Relaxed structures from a DFT study of these cases:
- Fe on In's site with added H near the interface of amorphous HfO2 on amorphous In2O3
- Fe on In's site near the interface of amorphous HfO2 on amorphous In2O3

They can include metastable forms and reference structures, such as a clean host or a free molecule. Learned potentials proposed many of the starting structures, and made any amorphous part.

A periodic cell (FeHf40In51O158, charge +4, net moment 1 μB), relaxed in r2SCAN:
250
Lattice="11 0 0 0 11 0 0 0 26.2338" pbc="T T T"
O 10.886 9.479 0.04
Hf 7.724 8.15 0.205
Hf 5.652 5.421 0.333
O 9.527 7.158 0.296
O 5.857 9.47 0.286
O 0.006 4.545 0.461
In 1.876 5.609 0.467
In 9.797 0.212 0.597
O 1.093 0.771 0.584
O 3.947 6.386 0.575
O 7.732 0.899 0.726
O 2.732 3.635 0.996
O 2.736 9.538 1.22
In 0.777 2.803 1.287
In 5.772 0.335 1.412
In 4.393 8.261 1.383
O 3.811 1.228 1.608
O 6.561 7.193 1.685
O 8.65 9.374 1.683
O 9.924 1.951 1.869
In 10.661 8.367 1.91
In 7.963 2.86 2.054
O 5.637 4.563 2.119
O 1.468 7.162 2.09
In 2.163 0.138 2.485
O 6.148 1.996 2.671
In 4.229 3.028 2.707
O 1.104 5.041 2.903
O 8.295 4.692 3.123
O 0.243 10.174 3.104
O 1.412 2.028 3.236
In 7.481 9.125 3.349
O 5.651 10.163 3.272
In 6.536 5.918 3.442
O 4.314 7.516 3.4
In 10.178 5.395 3.641
O 9.968 7.498 3.732
In 2.511 6.452 3.841
In 10.353 1.425 3.887
O 8.322 1.96 4.113
O 3.554 4.493 4.175
O 2.71 10.573 4.53
In 6.401 0.935 4.585
In 1.626 3.635 4.649
O 7.109 7.553 4.588
O 4.394 1.975 4.662
O 10.5 3.477 4.672
In 4.3 9.075 4.866
O 7.899 10.354 4.991
In 0.834 9.584 5.072
O 2.312 8.053 5.279
O 6.479 4.956 5.38
In 8.371 3.603 5.471
O 1.361 5.579 5.618
O 10.75 0.479 5.688
In 8.933 7.568 5.655
In 4.849 3.681 5.821
O 9.315 5.546 5.77
In 3.245 0.871 6.152
O 6.767 2.378 6.227
O 5.142 10.681 6.224
O 1.881 2.583 6.43
O 10.362 8.884 6.498
O 4.686 7.917 6.696
In 9.018 10.592 6.672
In 6.101 6.323 6.989
In 2.723 6.718 6.989
In 10.874 4.956 7.076
O 4.28 5.196 7.232
O 7.571 7.867 7.301
O 9.689 3.149 7.408
In 0.368 1.623 7.497
O 4.258 2.33 7.469
O 1.917 10.911 7.615
In 6.061 1.38 7.883
In 5.722 9.353 7.948
O 1.663 5.022 8.204
O 7.456 10.768 8.192
O 10.18 0.145 8.373
O 1.667 7.715 8.433
In 3.006 3.556 8.555
O 7.288 5.258 8.587
O 10.209 6.279 8.597
In 0.416 9.31 8.551
O 4.738 0.006 9.045
In 8.359 7.148 9.117
In 8.642 3.531 9.284
O 1.474 2.175 9.353
O 5.847 7.832 9.403
In 2.641 0.344 9.623
O 6.657 2.474 9.572
O 9.573 8.883 9.643
In 1.176 6.141 9.874
O 10.336 4.527 9.976
In 8.777 10.902 9.962
In 5.988 4.621 10.118
O 4.049 4.159 10.217
O 1.346 9.944 10.415
O 9.34 1.914 10.6
In 5.526 0.855 10.85
O 2.934 7.038 10.963
O 6.421 9.818 11.011
In 0.315 2.879 11.066
O 7.888 7.37 11.16
Fe 5.963 8.073 11.165
O 3.56 1.159 11.332
O 7.678 4.358 11.353
O 1.596 4.594 11.521
O 0.285 7.094 11.468
O 5.62 6.24 11.569
In 9.661 8.32 11.786
In 1.889 8.553 11.869
In 3.613 5.376 11.982
O 8.955 10.314 11.987
O 6.787 1.141 12.375
In 8.231 2.653 12.423
In 7.549 5.963 12.738
O 0.909 1.599 12.754
O 10.153 3.683 12.831
In 0.13 5.498 12.9
In 2.968 2.263 13.023
O 5.861 8.444 13.029
O 4.452 3.696 13.078
In 7.101 10.213 13.192
O 0.192 9.058 13.255
O 9.388 6.841 13.403
O 3.13 9.037 13.469
In 10.286 10.901 13.513
O 9.21 1.59 14.007
O 3.877 6.072 14.093
O 7.15 3.412 14.191
O 1.548 3.96 14.19
O 6.567 5.963 14.535
O 3.625 0.994 14.55
Hf 0.099 2.647 14.568
O 8.776 9.414 14.583
O 0.716 6.427 14.71
Hf 4.461 8.023 14.654
In 2.183 10.423 14.708
Hf 5.354 4.226 14.825
O 6.836 0.315 15.09
Hf 10.339 7.914 15.082
O 0.483 0.572 15.16
Hf 2.373 5.481 15.49
Hf 7.917 2.183 15.627
O 9.641 3.585 15.657
O 6.162 8.411 15.685
O 1.013 8.918 15.733
O 3.55 3.833 15.895
O 3.764 9.742 16.031
Hf 4.864 0.611 16.172
O 9.101 6.426 16.151
O 3.267 7.212 16.236
O 5.861 2.558 16.264
Hf 7.074 6.775 16.394
Hf 8.006 10.063 16.435
O 9.145 0.74 16.576
O 0.905 2.52 16.573
O 5.656 5.309 16.706
O 9.819 8.963 16.91
Hf 9.352 4.715 17.288
Hf 2.265 8.599 17.32
Hf 0.09 0.893 17.426
O 1.775 5.082 17.372
O 8.012 3.196 17.489
O 6.239 10.725 17.456
O 3.58 1.117 17.598
O 7.711 8.369 17.623
Hf 2.569 3.148 17.655
Hf 6.234 3.973 18.036
O 1.26 10.36 18
O 0.739 7.48 18.105
O 7.628 5.621 18.233
O 4.404 3.386 18.558
O 10.615 4.497 18.765
O 8.55 10.302 18.823
O 1.484 1.716 18.946
O 10.044 1.626 19.032
Hf 10.148 8.647 18.989
O 3.178 9.091 19.109
Hf 6.595 9.708 19.133
Hf 1.245 5.854 19.343
O 5.861 7.872 19.316
Hf 2.906 0.176 19.398
O 2.14 3.925 19.635
O 3.172 6.31 19.596
O 9.028 7.305 19.874
O 4.964 10.706 19.931
Hf 0.223 2.984 20.138
O 6.114 4.499 20.089
Hf 7.143 6.432 20.213
Hf 8.949 0.604 20.439
O 10.522 10.013 20.396
Hf 4.092 3.676 20.528
Hf 4.035 7.753 20.48
O 7.205 1.816 20.588
O 0.45 7.546 20.578
O 3.675 1.704 20.778
O 7.205 10.259 21.064
O 0.294 4.975 21.167
O 1.968 10.759 21.223
O 9.585 2.516 21.349
O 8.451 5.164 21.252
Hf 5.634 0.79 21.547
O 5.49 6.746 21.481
Hf 7.467 3.513 21.82
Hf 9.896 6.575 21.85
Hf 0.878 9.146 21.81
O 1.107 2.515 21.983
O 3.206 4.726 21.991
O 7.832 7.591 22.019
O 2.792 8.102 22.031
O 5.38 2.865 22.151
O 9.28 0.179 22.41
O 10.027 8.554 22.684
Hf 2.476 1.085 22.832
O 4.266 10.947 22.752
Hf 8.064 9.582 22.905
Hf 1.325 4.476 22.996
O 6.463 4.822 23.16
O 0.697 6.514 23.166
Hf 10.241 1.817 23.284
Hf 6.464 6.835 23.374
O 6.789 0.349 23.534
O 8.212 2.834 23.527
Hf 4.459 4.393 23.606
O 6.184 8.86 23.656
O 0.801 0.598 23.768
O 3.028 2.813 23.833
O 9.278 6.282 23.919
O 4.55 6.442 23.937
O 1.193 9.044 23.876
O 10.787 3.683 24.02
Hf 2.645 7.321 23.998
O 2.498 5.229 24.518
Hf 5.038 10.321 24.539
Hf 10.492 7.874 24.709
O 8.613 9.045 24.828
O 3.128 0.399 24.899
O 9.376 1.189 25.037
O 3.565 8.887 24.972
Hf 7.432 1.8 25.092
In 9.424 4.738 25.346
O 6.887 6.58 25.417
O 5.014 3.868 25.497
O 5.493 1.124 25.601
O 1.307 7.352 25.636
Hf 1.825 10.036 25.628
In 3.591 2.216 25.874
O 7.817 3.658 26.224

A periodic cell (FeHf40In51O158, net moment 1 μB), relaxed in r2SCAN:
250
Lattice="11 0 0 0 11 0 0 0 26.2338" pbc="T T T"
O 10.889 9.505 0.022
Hf 7.722 8.162 0.215
Hf 5.547 5.517 0.323
O 9.524 7.168 0.268
O 5.846 9.491 0.253
O 10.995 4.59 0.408
In 9.849 0.257 0.615
O 1.081 0.845 0.572
In 1.795 5.73 0.611
O 3.873 6.496 0.564
O 7.746 0.885 0.735
O 2.729 3.702 0.999
O 2.809 9.685 1.123
In 5.748 0.366 1.389
In 0.775 2.928 1.415
In 4.353 8.327 1.466
O 3.795 1.29 1.597
O 6.497 7.234 1.668
O 8.67 9.36 1.674
O 9.918 2.002 1.881
In 10.712 8.36 1.92
In 7.944 2.882 2.037
O 5.581 4.643 2.101
O 1.491 7.279 2.119
In 2.143 0.163 2.459
O 6.113 2.046 2.632
In 4.201 3.091 2.697
O 1.016 4.781 2.894
O 8.256 4.729 3.056
O 0.214 10.209 3.094
O 5.659 10.179 3.217
O 1.384 1.97 3.289
In 7.508 9.167 3.35
O 4.262 7.527 3.443
In 6.503 5.95 3.464
In 10.157 5.368 3.626
O 9.963 7.484 3.742
In 2.37 6.47 3.815
In 10.302 1.425 3.904
O 8.262 1.982 4.077
O 3.507 4.526 4.179
O 7.121 7.59 4.548
O 2.712 10.562 4.502
In 6.357 0.943 4.564
O 4.373 2.005 4.642
O 10.43 3.43 4.749
In 1.574 3.628 4.659
In 4.273 9.049 4.926
O 7.91 10.415 4.969
In 0.821 9.623 5.071
O 2.261 8.066 5.331
O 6.425 5.003 5.424
In 8.315 3.585 5.493
O 1.267 5.611 5.566
O 10.715 0.486 5.697
O 9.232 5.513 5.683
In 8.928 7.541 5.685
In 4.808 3.711 5.815
In 3.242 0.875 6.13
O 6.727 2.368 6.218
O 5.136 10.685 6.181
O 1.871 2.568 6.421
O 10.367 8.901 6.481
O 4.63 7.917 6.742
In 8.995 10.567 6.691
In 10.755 4.978 7.033
In 2.637 6.729 7.021
O 4.184 5.19 7.235
In 6.029 6.318 7.169
O 7.551 7.893 7.246
O 9.653 3.127 7.424
In 0.35 1.626 7.503
O 4.241 2.341 7.47
O 1.901 10.894 7.567
In 6.038 1.357 7.877
In 5.731 9.281 8.045
O 1.573 5.024 8.134
O 7.445 10.748 8.201
O 10.085 6.488 8.338
O 10.178 0.128 8.377
In 2.986 3.617 8.538
O 7.303 5.149 8.586
O 1.722 7.688 8.608
In 0.401 9.26 8.551
O 4.716 10.963 8.978
In 8.263 7.183 9.134
O 1.51 2.182 9.339
In 8.704 3.516 9.338
O 5.963 7.606 9.298
In 2.661 0.366 9.561
O 6.65 2.386 9.601
In 0.721 6.057 9.738
O 9.599 8.888 9.682
O 10.461 4.368 9.998
In 8.775 10.872 9.993
O 4.048 4.221 10.179
In 6.038 4.502 10.166
O 1.368 9.991 10.39
O 9.363 1.846 10.626
In 5.567 0.725 10.836
O 6.33 9.753 11.006
In 0.372 2.88 11.106
O 7.934 7.385 11.206
O 3.741 7.508 11.2
Fe 5.751 7.918 11.209
O 3.61 1.137 11.285
O 7.813 4.299 11.317
O 1.694 4.782 11.524
O 0.542 7.194 11.461
O 5.753 6.009 11.656
In 9.757 8.292 11.796
In 2.113 8.63 11.759
In 3.684 5.49 11.934
O 8.952 10.265 12.021
O 6.797 1.102 12.395
In 8.262 2.599 12.415
In 7.644 5.953 12.73
O 1.044 1.69 12.765
O 10.22 3.7 12.865
In 3.083 2.251 12.977
In 0.25 5.518 12.96
O 4.47 3.737 13.079
O 5.851 8.343 13.106
In 7.046 10.109 13.117
O 0.202 9.066 13.311
O 9.525 6.804 13.394
O 3.156 9.093 13.504
In 10.161 10.815 13.646
O 9.253 1.611 14.009
O 3.97 6.088 14.146
O 7.152 3.388 14.156
O 1.555 4.033 14.247
Hf 0.143 2.663 14.55
O 3.655 1.016 14.559
O 6.748 5.927 14.597
O 8.743 9.354 14.602
Hf 4.507 8.072 14.675
In 2.212 10.449 14.728
Hf 5.401 4.281 14.804
O 0.785 6.461 14.782
O 6.853 0.318 15.102
O 0.483 0.56 15.143
Hf 10.459 7.988 15.133
Hf 2.44 5.509 15.529
Hf 7.922 2.183 15.619
O 9.669 3.609 15.649
O 6.212 8.424 15.748
O 1.196 8.874 15.704
O 3.586 3.841 15.914
O 3.833 9.769 16.046
Hf 4.9 0.612 16.168
O 5.888 2.591 16.27
O 9.194 6.511 16.251
O 3.356 7.205 16.319
Hf 7.127 6.813 16.448
Hf 8.024 10.034 16.457
O 9.126 0.773 16.555
O 0.91 2.473 16.579
O 5.675 5.347 16.715
O 9.979 9.265 16.846
Hf 9.385 4.722 17.273
Hf 2.284 8.566 17.349
Hf 0.094 0.812 17.384
O 1.771 5.075 17.383
O 8.03 3.214 17.477
O 6.228 10.707 17.463
O 3.64 1.162 17.615
Hf 2.574 3.133 17.646
O 7.771 8.357 17.753
O 1.464 10.426 17.896
Hf 6.236 3.979 18.009
O 0.68 7.504 18.114
O 7.64 5.606 18.247
O 4.399 3.429 18.562
O 10.616 4.468 18.771
Hf 9.927 8.62 18.799
O 8.485 10.365 18.795
O 1.49 1.696 18.945
O 10.067 1.58 19.016
Hf 6.566 9.675 19.117
O 3.168 9.057 19.186
Hf 2.914 0.165 19.369
Hf 1.216 5.845 19.357
O 5.824 7.845 19.383
O 2.129 3.906 19.642
O 3.156 6.271 19.594
O 9.057 7.199 19.887
O 4.96 10.728 19.906
Hf 0.235 2.947 20.126
O 6.125 4.474 20.089
Hf 7.14 6.406 20.211
O 10.496 9.904 20.241
Hf 8.947 0.592 20.408
Hf 4.085 3.676 20.528
Hf 4.024 7.687 20.516
O 7.207 1.797 20.582
O 0.507 7.431 20.643
O 3.662 1.707 20.784
O 7.192 10.24 21.047
O 0.284 4.922 21.181
O 1.927 10.755 21.209
O 9.585 2.485 21.328
O 8.428 5.137 21.286
Hf 5.625 0.777 21.529
O 5.48 6.664 21.523
Hf 0.848 9.104 21.731
Hf 7.449 3.487 21.822
Hf 9.902 6.537 21.832
O 1.093 2.477 21.989
O 3.199 4.727 21.991
O 7.808 7.594 21.986
O 5.375 2.85 22.147
O 2.783 8.067 22.054
O 9.331 0.123 22.36
O 10.016 8.528 22.639
O 4.263 10.928 22.729
Hf 2.478 1.069 22.819
Hf 8.051 9.561 22.876
Hf 1.32 4.455 23.021
O 6.467 4.78 23.202
O 0.642 6.462 23.217
Hf 10.24 1.787 23.27
Hf 6.507 6.8 23.384
O 6.793 0.318 23.509
O 8.216 2.77 23.499
Hf 4.445 4.403 23.621
O 6.172 8.831 23.639
O 0.821 0.598 23.814
O 3.003 2.822 23.821
O 1.159 9.037 23.827
O 9.198 6.288 23.893
O 10.756 3.656 24.001
O 4.582 6.435 24.003
Hf 2.634 7.312 24.017
O 2.504 5.235 24.506
Hf 5.042 10.308 24.535
Hf 10.479 7.877 24.687
O 8.593 9.024 24.799
O 3.149 0.432 24.87
O 3.536 8.919 24.908
O 9.372 1.118 25.005
Hf 7.448 1.773 25.095
In 9.412 4.755 25.323
O 6.895 6.57 25.438
O 4.981 3.9 25.521
O 5.498 1.141 25.577
O 1.287 7.38 25.617
Hf 1.802 10.086 25.566
In 3.549 2.248 25.881
O 7.864 3.592 26.178

A periodic cell (FeHf40In51O158, charge +1, net moment 2 μB), relaxed in r2SCAN:
250
Lattice="11 0 0 0 11 0 0 0 26.2338" pbc="T T T"
O 10.887 9.505 0.023
Hf 7.723 8.163 0.216
Hf 5.542 5.504 0.31
O 9.523 7.172 0.274
O 5.84 9.486 0.262
O 10.989 4.587 0.41
In 9.848 0.257 0.61
O 1.084 0.843 0.572
In 1.789 5.724 0.605
O 3.868 6.482 0.567
O 7.744 0.885 0.735
O 2.73 3.696 0.999
O 2.799 9.68 1.126
In 5.751 0.358 1.393
In 0.777 2.922 1.408
In 4.343 8.319 1.446
O 3.799 1.283 1.599
O 6.508 7.238 1.682
O 8.664 9.362 1.683
O 9.924 1.999 1.878
In 10.704 8.364 1.916
In 7.948 2.861 2.026
O 5.59 4.631 2.088
O 1.472 7.271 2.119
In 2.145 0.161 2.458
O 6.118 2.04 2.64
In 4.207 3.082 2.692
O 1.013 4.777 2.898
O 8.262 4.69 3.094
O 0.211 10.214 3.104
O 5.664 10.181 3.242
O 1.387 1.968 3.292
In 6.516 5.936 3.441
O 4.252 7.528 3.43
In 7.499 9.137 3.354
In 10.162 5.378 3.626
O 9.938 7.492 3.741
In 2.372 6.467 3.804
In 10.317 1.414 3.898
O 8.276 1.942 4.072
O 3.511 4.511 4.176
O 2.714 10.563 4.51
In 6.374 0.927 4.564
O 4.387 1.981 4.65
O 7.097 7.565 4.571
In 1.575 3.626 4.655
O 10.429 3.429 4.766
In 4.27 9.046 4.908
O 7.902 10.368 5.001
In 0.823 9.621 5.069
O 2.261 8.066 5.331
In 8.316 3.584 5.446
O 6.424 4.97 5.393
O 1.267 5.614 5.559
O 10.724 0.493 5.709
O 9.216 5.528 5.685
In 8.923 7.562 5.688
In 4.802 3.692 5.807
In 3.252 0.872 6.137
O 6.752 2.356 6.217
O 5.137 10.661 6.214
O 1.896 2.582 6.427
O 10.372 8.904 6.497
O 4.633 7.9 6.733
In 9.005 10.583 6.7
In 10.749 5 7.015
In 2.643 6.727 7.011
In 6.053 6.312 7.063
O 4.197 5.191 7.218
O 7.522 7.909 7.252
In 0.359 1.652 7.496
O 4.258 2.344 7.484
O 9.675 3.15 7.455
O 1.922 10.909 7.584
In 6.069 1.384 7.896
In 5.713 9.314 7.994
O 1.56 5.037 8.131
O 7.471 10.768 8.247
O 10.216 0.133 8.381
O 10.055 6.487 8.355
In 2.987 3.636 8.519
In 0.429 9.272 8.546
O 7.282 5.211 8.583
O 1.741 7.693 8.613
O 4.744 0.001 9.009
In 8.232 7.221 9.142
O 1.507 2.213 9.338
In 8.724 3.579 9.345
O 5.98 7.739 9.363
In 2.672 0.409 9.565
O 6.668 2.434 9.608
In 0.714 6.082 9.729
O 9.611 8.888 9.696
In 8.848 10.926 9.994
O 10.454 4.425 10.083
In 6.032 4.504 10.138
O 4.038 4.292 10.156
O 1.393 10.01 10.385
O 9.384 1.892 10.626
In 5.542 0.764 10.856
In 0.38 2.888 11.112
O 6.131 9.714 11.135
O 7.795 7.501 11.232
O 3.882 7.614 11.217
Fe 5.744 7.93 11.232
O 3.594 1.207 11.293
O 7.795 4.348 11.328
O 1.72 4.825 11.528
O 0.589 7.236 11.454
O 5.742 6.049 11.615
In 9.758 8.307 11.787
In 2.14 8.674 11.761
In 3.696 5.485 11.955
O 8.922 10.261 12.005
O 6.852 1.075 12.339
In 8.268 2.633 12.415
In 7.612 6.002 12.741
O 1.028 1.677 12.758
O 10.226 3.707 12.877
In 0.249 5.523 12.937
In 3.054 2.29 13.021
O 4.499 3.741 13.068
O 5.895 8.278 13.15
In 7.037 10.101 13.159
O 9.517 6.81 13.325
O 0.196 9.075 13.307
O 3.17 9.104 13.498
In 10.151 10.818 13.637
O 9.251 1.611 13.999
O 3.927 6.105 14.107
O 7.149 3.352 14.154
O 1.589 3.993 14.218
O 3.654 1.013 14.559
Hf 0.141 2.654 14.552
O 6.729 5.896 14.598
O 8.743 9.345 14.591
Hf 4.494 8.066 14.699
In 2.209 10.448 14.737
Hf 5.412 4.246 14.82
O 0.754 6.425 14.779
O 6.85 0.294 15.084
O 0.477 0.552 15.139
Hf 10.461 7.988 15.133
Hf 2.431 5.492 15.519
Hf 7.931 2.167 15.625
O 9.666 3.593 15.649
O 6.211 8.409 15.745
O 1.204 8.851 15.691
O 3.59 3.835 15.905
O 3.832 9.754 16.041
Hf 4.898 0.604 16.174
O 9.18 6.495 16.223
O 5.893 2.572 16.27
O 3.356 7.186 16.312
O 9.13 0.752 16.548
Hf 7.125 6.798 16.458
Hf 8.025 10.014 16.461
O 0.915 2.468 16.571
O 5.679 5.325 16.72
O 9.975 9.23 16.837
Hf 9.384 4.715 17.271
Hf 0.099 0.811 17.387
O 1.769 5.064 17.373
Hf 2.281 8.549 17.356
O 8.033 3.202 17.478
O 6.236 10.702 17.456
O 3.635 1.151 17.61
Hf 2.574 3.125 17.65
O 7.761 8.342 17.749
O 1.459 10.411 17.885
Hf 6.244 3.967 18.023
O 0.679 7.49 18.105
O 7.646 5.597 18.249
O 4.402 3.416 18.559
O 10.616 4.461 18.765
Hf 9.934 8.611 18.809
O 8.489 10.349 18.787
O 1.488 1.687 18.938
O 10.065 1.574 19.011
Hf 6.565 9.667 19.118
O 3.166 9.05 19.181
Hf 2.913 0.154 19.373
Hf 1.214 5.836 19.357
O 5.821 7.839 19.383
O 2.13 3.898 19.636
O 3.152 6.27 19.583
O 9.05 7.2 19.888
O 4.959 10.72 19.9
Hf 0.232 2.94 20.126
O 6.122 4.471 20.09
Hf 7.136 6.403 20.219
O 10.498 9.904 20.241
Hf 8.944 0.585 20.405
Hf 4.084 3.666 20.527
Hf 4.021 7.679 20.517
O 7.204 1.792 20.576
O 0.498 7.429 20.631
O 3.66 1.697 20.781
O 7.193 10.233 21.042
O 0.284 4.916 21.175
O 1.927 10.747 21.206
O 9.583 2.478 21.324
O 8.429 5.131 21.283
Hf 5.625 0.771 21.527
O 5.476 6.661 21.526
Hf 0.846 9.097 21.732
Hf 7.449 3.481 21.821
Hf 9.899 6.531 21.833
O 1.092 2.47 21.984
O 3.199 4.722 21.985
O 7.805 7.586 21.988
O 5.373 2.844 22.143
O 2.778 8.059 22.052
O 9.327 0.118 22.356
O 10.013 8.522 22.637
O 4.261 10.919 22.725
Hf 2.477 1.063 22.818
Hf 8.05 9.556 22.876
Hf 1.32 4.448 23.017
O 6.466 4.776 23.199
O 0.639 6.456 23.212
Hf 10.239 1.779 23.267
Hf 6.506 6.794 23.39
O 6.789 0.316 23.503
O 8.216 2.768 23.498
Hf 4.443 4.396 23.615
O 6.172 8.826 23.643
O 0.819 0.591 23.812
O 3.001 2.817 23.817
O 1.157 9.031 23.827
O 9.194 6.283 23.896
O 10.757 3.648 23.998
O 4.583 6.426 24.011
Hf 2.632 7.307 24.017
O 2.502 5.229 24.503
Hf 5.039 10.304 24.533
Hf 10.476 7.872 24.688
O 8.593 9.023 24.799
O 3.148 0.427 24.867
O 3.535 8.912 24.914
O 9.368 1.112 25.001
Hf 7.443 1.768 25.09
In 9.412 4.74 25.314
O 6.892 6.569 25.445
O 4.98 3.887 25.515
O 5.498 1.131 25.579
O 1.284 7.375 25.615
Hf 1.799 10.083 25.564
In 3.547 2.24 25.879
O 7.861 3.588 26.177

A periodic cell (FeHf40In51O158, charge -1, net moment 2 μB), relaxed in r2SCAN:
250
Lattice="11 0 0 0 11 0 0 0 26.2338" pbc="T T T"
O 10.886 9.495 0.006
Hf 7.718 8.153 0.215
O 5.851 9.484 0.232
Hf 5.529 5.525 0.31
O 9.525 7.153 0.254
O 0.003 4.58 0.383
O 3.856 6.506 0.546
In 9.855 0.248 0.625
O 1.078 0.84 0.559
In 1.789 5.726 0.628
O 7.75 0.862 0.728
O 2.728 3.696 0.986
O 2.807 9.685 1.111
In 5.75 0.357 1.384
In 0.771 2.923 1.405
In 4.351 8.328 1.474
O 3.795 1.283 1.587
O 6.467 7.229 1.644
O 8.662 9.333 1.675
O 9.909 2.005 1.876
In 10.707 8.353 1.918
In 7.94 2.898 2.029
O 5.576 4.636 2.078
O 1.492 7.284 2.112
In 2.139 0.161 2.456
O 6.116 2.042 2.617
In 4.203 3.084 2.689
O 1.009 4.78 2.876
O 8.278 4.79 2.923
O 0.194 10.219 3.059
O 5.638 10.169 3.202
O 1.373 1.97 3.275
In 6.523 5.939 3.436
O 4.254 7.519 3.441
In 7.496 9.178 3.362
In 10.146 5.37 3.614
In 2.363 6.47 3.813
O 10.005 7.496 3.764
In 10.287 1.445 3.906
O 8.25 2.038 4.082
O 3.507 4.512 4.167
O 7.138 7.573 4.534
O 2.683 10.566 4.501
In 6.348 0.958 4.566
O 4.372 1.983 4.639
In 1.579 3.622 4.643
O 10.434 3.443 4.766
In 4.239 9.045 4.919
In 0.782 9.61 5.037
O 7.892 10.454 4.955
O 2.239 8.07 5.321
O 6.425 4.968 5.383
In 8.312 3.566 5.562
O 1.277 5.606 5.553
O 10.708 0.497 5.691
O 9.204 5.508 5.651
In 8.938 7.543 5.701
In 4.794 3.694 5.812
In 3.225 0.863 6.146
O 6.713 2.349 6.246
O 5.096 10.651 6.206
O 1.869 2.572 6.416
O 10.347 8.927 6.485
O 4.609 7.89 6.733
In 8.977 10.591 6.689
In 10.756 4.977 6.984
In 2.634 6.736 7.015
In 6.035 6.307 7.09
O 4.183 5.183 7.224
O 7.51 7.897 7.228
O 9.639 3.151 7.445
In 0.346 1.644 7.504
O 4.226 2.337 7.478
O 1.893 10.917 7.619
In 6.027 1.386 7.937
In 5.688 9.316 8.004
O 1.553 5.034 8.133
O 7.426 10.764 8.206
O 10.044 6.484 8.271
O 10.16 0.168 8.377
In 2.979 3.635 8.537
In 0.415 9.322 8.545
O 7.271 5.184 8.576
O 1.696 7.712 8.587
In 8.241 7.214 9.113
O 4.704 10.998 9.054
O 1.493 2.213 9.355
In 8.697 3.558 9.364
O 5.972 7.742 9.354
In 2.646 0.404 9.622
O 6.641 2.417 9.648
In 0.663 6.109 9.68
O 9.604 8.91 9.656
In 8.753 10.895 9.979
O 10.429 4.435 10.064
O 4.039 4.248 10.174
In 6.03 4.535 10.169
O 1.343 10.017 10.435
O 9.368 1.871 10.646
In 5.531 0.766 10.916
In 0.364 2.907 11.106
O 6.35 9.792 11.078
O 8.033 7.336 11.178
Fe 5.688 8.018 11.215
O 7.796 4.316 11.346
O 3.654 7.491 11.268
O 3.565 1.193 11.369
O 0.53 7.163 11.45
O 1.698 4.704 11.588
O 5.742 6.055 11.632
In 9.769 8.3 11.773
In 2.063 8.64 11.815
In 3.676 5.481 11.936
O 8.995 10.284 12.004
O 6.823 1.108 12.425
In 8.264 2.622 12.438
In 7.621 6.006 12.717
O 0.926 1.586 12.762
O 10.228 3.696 12.905
In 0.218 5.524 12.925
In 3.003 2.323 13.061
O 4.491 3.738 13.089
O 5.88 8.381 13.143
In 7.132 10.128 13.168
O 0.237 9.086 13.273
O 9.529 6.838 13.414
In 10.414 10.982 13.36
O 3.172 9.122 13.531
O 9.254 1.58 14.023
O 7.161 3.39 14.182
O 1.629 3.898 14.239
O 3.979 6.082 14.153
O 3.642 1.043 14.596
Hf 0.115 2.656 14.6
O 6.758 5.935 14.595
O 8.75 9.323 14.616
O 0.786 6.415 14.749
Hf 4.517 8.07 14.672
Hf 5.411 4.285 14.805
In 2.232 10.451 14.787
O 6.864 0.32 15.117
Hf 10.444 8.016 15.1
O 0.484 0.548 15.157
Hf 2.443 5.498 15.518
Hf 7.926 2.173 15.628
O 9.667 3.622 15.662
O 1.208 8.833 15.692
O 6.192 8.412 15.783
O 3.604 3.844 15.931
O 3.845 9.761 16.077
Hf 4.913 0.61 16.179
O 5.896 2.582 16.288
O 9.219 6.524 16.261
O 3.352 7.181 16.321
Hf 7.141 6.816 16.442
Hf 8.061 10.039 16.444
O 9.127 0.789 16.586
O 0.89 2.463 16.613
O 5.692 5.35 16.716
O 10.018 9.304 16.855
Hf 9.389 4.734 17.287
Hf 0.09 0.776 17.386
O 1.763 5.062 17.372
Hf 2.286 8.539 17.353
O 8.038 3.22 17.486
O 6.248 10.706 17.465
O 3.654 1.161 17.626
Hf 2.578 3.121 17.646
O 7.807 8.359 17.746
O 1.495 10.412 17.877
Hf 6.241 3.978 18.006
O 0.681 7.491 18.125
O 7.649 5.609 18.248
O 4.404 3.429 18.562
O 10.618 4.459 18.781
Hf 9.926 8.612 18.789
O 8.497 10.357 18.805
O 10.078 1.562 19.025
O 1.499 1.671 18.956
Hf 6.58 9.665 19.107
O 3.17 9.037 19.19
Hf 2.923 0.147 19.366
Hf 1.222 5.831 19.36
O 5.837 7.831 19.372
O 2.135 3.891 19.634
O 3.163 6.26 19.587
O 9.069 7.185 19.886
O 4.968 10.707 19.904
Hf 0.244 2.929 20.124
O 6.136 4.462 20.088
Hf 7.149 6.396 20.212
O 10.514 9.884 20.233
Hf 8.952 0.582 20.411
Hf 4.095 3.658 20.527
Hf 4.035 7.672 20.514
O 7.213 1.782 20.577
O 0.523 7.406 20.653
O 3.672 1.69 20.78
O 7.197 10.226 21.043
O 0.296 4.905 21.181
O 1.938 10.738 21.209
O 9.591 2.475 21.328
O 8.439 5.122 21.281
Hf 5.634 0.758 21.527
O 5.49 6.652 21.521
Hf 0.858 9.087 21.727
Hf 7.458 3.472 21.817
Hf 9.91 6.522 21.831
O 1.101 2.461 21.986
O 3.207 4.713 21.98
O 7.815 7.584 21.978
O 5.384 2.834 22.142
O 2.795 8.046 22.055
O 9.34 0.107 22.357
O 10.023 8.515 22.633
O 4.268 10.913 22.722
Hf 2.486 1.054 22.816
Hf 8.055 9.548 22.872
Hf 1.326 4.439 23.019
O 6.475 4.766 23.19
O 0.637 6.443 23.223
Hf 10.244 1.774 23.271
Hf 6.527 6.784 23.386
O 6.797 0.298 23.499
O 8.217 2.742 23.487
Hf 4.452 4.392 23.614
O 6.172 8.814 23.626
O 0.827 0.585 23.811
O 3.007 2.812 23.812
O 1.166 9.023 23.821
O 9.186 6.278 23.88
O 10.753 3.646 23.99
O 4.599 6.422 24.008
Hf 2.642 7.3 24.022
O 2.518 5.223 24.49
Hf 5.048 10.293 24.533
Hf 10.481 7.866 24.684
O 8.587 9.006 24.791
O 3.155 0.423 24.862
O 3.539 8.911 24.901
O 9.382 1.1 25.003
Hf 7.456 1.756 25.096
In 9.408 4.755 25.322
O 6.907 6.549 25.434
O 4.984 3.893 25.511
O 5.503 1.132 25.567
O 1.288 7.364 25.611
Hf 1.801 10.082 25.561
In 3.554 2.241 25.876
O 7.872 3.566 26.153
